At the r2SCAN+U level, MnCs2F6 in No. 225 shows a depth of the other spin channel's band edge below the valence band maximum of 0.42 eV and an opposite-spin CBM relative to the overall CBM of 0.68 eV.
According to HSE06 hybrid DFT, K2CsF3 in No. 164 has a calculated Eg^dir of 7.91 eV and a calculated energy gap including spin-orbit interaction of 7.85 eV.
At the r2SCAN meta-GGA level, TiCu4Al in Cmmm shows an average atomic basin volume of titanium from Bader analysis of 9.9 Å³, an average atomic basin volume of copper from Bader analysis of 14.6 Å³ and an average atomic basin volume of aluminum from Bader analysis of 7.8 Å³.
At the r2SCAN meta-GGA level, Cu2PtIr in No. 166 shows a formation energy from the elements of -0.04 eV atom⁻¹.
At the r2SCAN+U level, Ti5Cr5La8Ca2O30 in No. 2 shows a main component Vzz of the EFG tensor at Ca of 2.07 ×10²¹ V/m², an asymmetry parameter η of the Ca EFG tensor of 0.70, a Ca NQCC (absolute value) of 2.04 MHz and a highest-frequency Ca NQR line of 0.414 MHz.
At the r2SCAN meta-GGA level, CuRaKF6 in No. 149 shows a shortest Cu–F bond length of 1.90 Å, a shortest K–F bond length of 2.54 Å and a shortest Ra–F bond length of 2.70 Å.
According to r2SCAN+U, VSnCaF6 in No. 163 has a Pugh ratio (K/G) of 3.24, a longitudinal wave speed cL of 4.72 km/s, a transverse sound velocity of 2.21 km/s, an average sound velocity of 2.48 km/s, a θD of 296 K and a glass limit of κ_lat of 0.82 W/(m K).
According to HSE06 hybrid DFT, FeSeO4 in No. 62 has a calculated electronic band gap of 2.74 eV.